{"formula": "YRu₂Ga₂C", "sg": "P4/mmm", "case": "copper incorporated on the ruthenium sublattice, substitution level 1/8", "xc": "r²SCAN+rVV10", "ΔE_sub [eV]": 1.50}
{"formula": "AlCu", "case": "(010) film, approximately 8 Å thick, indexed in the ordered unit cell, with Sn on the outermost Al sites", "xc": "MS0", "workfunction [eV]": 4.08}
{"formula": "SnSi₁₀C", "sg": "Pm", "case": "phosphorus incorporated on the silicon sublattice (site 10 of 10), substitution level 1/40", "xc": "PBEsol", "calculated electronic gap between occupied and empty levels [eV]": 0.000}
{"formula": "chalcopyrite CuInSe2", "sg": "I-42d", "case": "Ni substituting for Cu, 1 in 8", "xc": "r²SCAN", "lattice parameter along the a axis [Å]": 5.803, "c lattice constant [Å]": 11.65, "average bond length at the dopant site (4 nearest neighbors) [Å]": 2.365, "volumetric strain based on volume per atom [%]": -0.224}